Simulation summary

## SnB2MoO6 (space group R-3, no. 148)
hybrid DFT (HSE06) results
magnetic moment: 0.20 μB per atom

## Ti3MoC3N (space group R3m, no. 160), -0.75% (10-10) biaxial strain
DFT (r2SCAN) results
strain normal to the (10-10) plane: 0.427 %